| compound | case | functional | remark | result |
|---|---|---|---|---|
| InGaZnO₄ (amorphous, quench rate = 3 K/ps) | O atom (bonded to 1 In, 1 Ga and 2 Zn; 2.74 Å from the defect) at an O vacancy with one H 4.4 Å away (charge +1; as H on metal; the missing O was bonded to 2 Ga and 1 Zn; the metals nearest to the vacant site are Ga at 1.8 Å, Ga at 2.0 Å, Zn at 2.7 Å, Zn at 2.9 Å and Zn at 3.2 Å) | DFT (r2SCAN) | such values missed their lab check; a learned potential made the glass; the sign means little, as η is near 1 | quadrupole coupling C_Q of ¹⁷O 2.53 MHz; field-gradient asymmetry η 0.94 |
| amorphous form of In₂O₃ | O atom (bonded to 4 In; to 3 In without the defect; 2.64 Å from the defect) at interstitial H (charge -1; as H on metal; nearest metals In at 2.0 Å, In at 2.1 Å, In at 2.4 Å, In at 2.8 Å and In at 3.3 Å) | HSE06 on r2SCAN geometries | such values missed their lab check; a learned potential made the glass; usually not the lowest form at this charge; the sign means little, as η is near 1 | quadrupole coupling C_Q of ¹⁷O -3.26 MHz |
| In-Ga-Zn oxide (amorphous, 1:4:1 metal atomic ratio) | O atom (bonded to 1 In, 1 Ga and 1 Zn; 3.09 Å from the defect) at interstitial H (charge -1; as a hydroxyl; nearest metals Ga at 2.3 Å, Zn at 2.6 Å, Ga at 2.6 Å, In at 2.8 Å and Zn at 2.9 Å) | LAK on r2SCAN geometries | such values missed their lab check; a learned potential made the glass; metals trap two of the electrons, and in HSE06 such forms are almost never as stable as charge +1; includes a lasting rearrangement of the glass | quadrupole coupling C_Q of ¹⁷O 4.04 MHz |
| In-Ga-Zn oxide (amorphous, 5:1:6 metal atomic ratio) | O atom (bonded to 2 In and 1 Zn at 1.94 to 2.18 Å), defect-free, quenched sample 5 | r2SCAN with semicore states | such values missed their lab check; a learned potential made the glass | quadrupole coupling C_Q of ¹⁷O 3.07 MHz |
| a-InZnO (In:Zn = 2:1) | O atom (bonded to 2 In and 1 Zn; to 3 In and 1 Zn without the defect; 1.63 Å from the defect) at an O vacancy (charge 0; the missing O was bonded to 3 In and 1 Zn; nearest metals In at 2.0 Å, In at 2.1 Å, In at 2.5 Å, Zn at 2.8 Å and In at 3.0 Å) | HSE06 on r2SCAN geometries | such values missed their lab check; a learned potential made the glass; it may ionize in a larger cell | quadrupole coupling C_Q of ¹⁷O -4.80 MHz |
| In-Ga-Zn oxide (amorphous, 3:2:1 metal atomic ratio) | O atom (bonded to 2 In, 1 Ga and 1 Zn; to 1 In, 1 Ga and 1 Zn without the defect; 3.67 Å from the defect) at interstitial H (charge +1; as a hydroxyl; nearest metals Ga at 2.5 Å, In at 2.7 Å, Zn at 2.8 Å, Ga at 3.1 Å and In at 3.1 Å) | HSE06 on r2SCAN geometries | such values missed their lab check; a learned potential made the glass; includes a lasting rearrangement of the glass | quadrupole coupling C_Q of ¹⁷O 2.06 MHz |
| amorphous In-Ga oxide (In:Ga = 1:1) | O atom (bonded to 3 In and 1 Ga at 1.85 to 2.49 Å), defect-free, quenched sample 5 | r2SCAN with semicore states | such values missed their lab check; a learned potential made the glass | quadrupole coupling C_Q of ¹⁷O 3.74 MHz |
| amorphous In-Ga-Zn oxide (In:Ga:Zn = 2:3:1) | O atom (bonded to 2 Ga; 3.94 Å from the defect) at interstitial H (charge -1; as a hydroxyl; nearest metals Ga at 2.3 Å, Zn at 2.5 Å, Zn at 2.8 Å, Ga at 2.9 Å and In at 2.9 Å) | DFT (r2SCAN) | such values missed their lab check; a learned potential made the glass; it may ionize in a larger cell; metals trap two of the electrons, and in HSE06 such forms are almost never as stable as charge +1 | quadrupole coupling C_Q of ¹⁷O 5.23 MHz; field-gradient asymmetry η 0.76 |
| In-Ga-Zn oxide (amorphous, 3:1:1 metal atomic ratio) | O atom (neighbours Zn at 2.00 Å (which has 4 O), In at 2.10 Å (6 O), In at 2.17 Å (3 O); 2.48 Å from the defect) at an O vacancy with one H 2.7 Å away (charge -1; as H on metal; the missing O was bonded to 4 In; the metals nearest to the vacant site are In at 1.9 Å, In at 2.3 Å, In at 2.6 Å, In at 2.7 Å and In at 2.8 Å) | DFT (r2SCAN) | such values missed their lab check; a learned potential made the glass; it may ionize in a larger cell; metals trap two of the electrons, and in HSE06 such forms are almost never as stable as charge +1 | quadrupole coupling C_Q of ¹⁷O 5.15 MHz; field-gradient asymmetry η 0.80 |
| amorphous Ga-Zn oxide (Ga:Zn = 1:5) | O atom (of a hydroxyl; neighbours Zn at 1.95 Å (which has 4 O), Zn at 2.00 Å (4 O); H at 0.983 Å; 0.98 Å from the defect) at interstitial H (charge +1; as a hydroxyl; nearest metals Zn at 2.4 Å, Zn at 2.6 Å, Zn at 3.1 Å, Ga at 3.1 Å and Zn at 3.1 Å) | DFT (r2SCAN) | such values missed their lab check; a learned potential made the glass | quadrupole coupling C_Q of ¹⁷O 6.82 MHz; field-gradient asymmetry η 0.54 |
| a-GaZnO (Ga:Zn = 1:2) | O atom (bonded to 3 Ga; 3.63 Å from the defect) at an O vacancy holding two H (charge +2; as one H on metal and a hydroxyl; the missing O was bonded to 4 Zn; nearest metals Zn at 1.8 Å, Zn at 1.9 Å, Zn at 2.1 Å, Zn at 2.4 Å and Zn at 3.4 Å) | HSE06 on r2SCAN geometries | such values missed their lab check; a learned potential made the glass | quadrupole coupling C_Q of ¹⁷O 6.13 MHz |
| amorphous In-Zn oxide (In:Zn = 1:5) | O atom (bonded to 4 Zn; 3.36 Å from the defect) at an O vacancy (charge 0; the missing O was bonded to 4 Zn; nearest metals Zn at 1.7 Å, Zn at 1.8 Å, Zn at 1.9 Å, Zn at 2.1 Å and Zn at 3.2 Å) | LAK on r2SCAN geometries | such values missed their lab check; a learned potential made the glass; it may ionize in a larger cell | quadrupole coupling C_Q of ¹⁷O 2.80 MHz |
| a-GaZnO (Ga:Zn = 1:1) | O atom (bonded to 2 Ga and 1 Zn; 3.23 Å from the defect) at an O vacancy holding one H (charge -1; as H on metal; the missing O was bonded to 2 Ga and 1 Zn; nearest metals Ga at 1.9 Å, Zn at 2.1 Å, Ga at 2.6 Å, Zn at 3.0 Å and Zn at 3.1 Å) | HSE06 on r2SCAN geometries | such values missed their lab check; a learned potential made the glass; metals trap two of the electrons | quadrupole coupling C_Q of ¹⁷O 4.74 MHz |
| amorphous In-Ga oxide (In:Ga = 3:1) | O atom (bonded to 2 In and 1 Ga; 2.98 Å from the defect) at an O vacancy (charge +2; the missing O was bonded to 3 In; nearest metals In at 2.4 Å, In at 2.6 Å, In at 2.8 Å, In at 2.8 Å and Ga at 2.9 Å) | HSE06 on r2SCAN geometries | such values missed their lab check; a learned potential made the glass | quadrupole coupling C_Q of ¹⁷O 4.59 MHz |
| amorphous In-Zn oxide (In:Zn = 5:1) | O atom (bonded to 3 In and 1 Zn at 2.03 to 2.39 Å), defect-free, quenched sample 4 | LAK on r2SCAN geometries | such values missed their lab check; a learned potential made the glass | quadrupole coupling C_Q of ¹⁷O 4.26 MHz |
| amorphous In-Zn oxide (In:Zn = 1:1) | O atom (bonded to 2 In and 1 Zn; 3.59 Å from the defect) at an O vacancy (charge 0; the missing O was bonded to 1 In and 2 Zn; nearest metals Zn at 1.7 Å, In at 1.8 Å, Zn at 2.3 Å, Zn at 3.4 Å and Zn at 3.5 Å) | LAK on r2SCAN geometries | such values missed their lab check; a learned potential made the glass; the structure isn't a minimum in HSE06 | quadrupole coupling C_Q of ¹⁷O 3.32 MHz |
| In-Ga-Zn oxide (amorphous, 1:2:1 metal atomic ratio) | O atom (bonded to 1 In, 1 Ga and 1 Zn; 3.67 Å from the defect) at interstitial H (charge -1; as H on metal; nearest metals In at 1.7 Å, Ga at 2.5 Å, Ga at 3.1 Å, Ga at 3.1 Å and In at 3.2 Å) | LAK on r2SCAN geometries | such values missed their lab check; a learned potential made the glass; usually not the lowest form at this charge | quadrupole coupling C_Q of ¹⁷O -4.47 MHz |
| amorphous In-Ga-Zn oxide (In:Ga:Zn = 1:3:2) | O atom (bonded to 1 In, 1 Ga and 1 Zn; 3.87 Å from the defect) at an O vacancy (charge 0; the missing O was bonded to 2 Ga and 2 Zn; nearest metals Zn at 1.5 Å, Ga at 1.5 Å, Zn at 2.3 Å, Ga at 2.3 Å and Ga at 3.5 Å) | LAK on r2SCAN geometries | such values missed their lab check; a learned potential made the glass | quadrupole coupling C_Q of ¹⁷O 6.27 MHz |
| a-GaZnO (Ga:Zn = 2:1) | O atom (bonded to 3 Ga at 1.88 to 1.90 Å), defect-free, quenched sample 4 | r2SCAN with semicore states | such values missed their lab check; a learned potential made the glass | quadrupole coupling C_Q of ¹⁷O 6.01 MHz |
| In-Ga-Zn oxide (amorphous, 2:1:1 metal atomic ratio) | O atom (bonded to 1 In, 1 Ga and 1 Zn; to 1 In, 2 Ga and 1 Zn without the defect; 2.36 Å from the defect) at an O vacancy holding one H (charge -1; as H on metal; the missing O was bonded to 1 In and 2 Ga; nearest metals Ga at 1.9 Å, Ga at 2.0 Å, In at 2.3 Å, In at 3.0 Å and Zn at 3.5 Å) | LAK on r2SCAN geometries | such values missed their lab check; a learned potential made the glass; it may ionize in a larger cell; metals trap two of the electrons, and in HSE06 such forms are almost never as stable as charge +1 | quadrupole coupling C_Q of ¹⁷O 4.05 MHz |
| a-InZnO (In:Zn = 1:2) | O atom (bonded to 1 In and 3 Zn; 3.64 Å from the defect) at an O vacancy holding one H (charge +1; as H on metal; the missing O was bonded to 1 In and 3 Zn; nearest metals Zn at 1.9 Å, Zn at 1.9 Å, In at 2.4 Å, Zn at 2.8 Å and In at 3.0 Å) | LAK on r2SCAN geometries | such values missed their lab check; a learned potential made the glass; includes a lasting rearrangement of the glass | quadrupole coupling C_Q of ¹⁷O -1.77 MHz |
| In-Ga-Zn oxide (amorphous, 5:1:3 metal atomic ratio) | O atom (bonded to 3 In and 1 Zn; to 4 In and 1 Zn without the defect; 3.55 Å from the defect) at interstitial H (charge +1; as a hydroxyl; nearest metals In at 2.6 Å, In at 2.6 Å, In at 2.7 Å, In at 2.7 Å and In at 2.8 Å) | HSE06 on r2SCAN geometries | such values missed their lab check; a learned potential made the glass | quadrupole coupling C_Q of ¹⁷O 3.15 MHz |
| amorphous In-Ga-Zn oxide (In:Ga:Zn = 2:1:2) | O atom (bonded to 3 In and 1 Zn; 2.87 Å from the defect) at interstitial H (charge -1; as a hydroxyl; nearest metals Zn at 2.5 Å, In at 2.8 Å, In at 3.0 Å, In at 3.1 Å and Zn at 3.2 Å) | LAK on r2SCAN geometries | such values missed their lab check; a learned potential made the glass; metals trap two of the electrons, and in HSE06 such forms are almost never as stable as charge +1; the sign means little, as η is near 1 | quadrupole coupling C_Q of ¹⁷O -2.73 MHz |
| a-InGaO (In:Ga = 2:1) | O atom (bonded to 3 In and 1 Ga at 1.81 to 2.63 Å), defect-free, quenched sample 3 | r2SCAN with semicore states | such values missed their lab check; a learned potential made the glass | quadrupole coupling C_Q of ¹⁷O 3.12 MHz |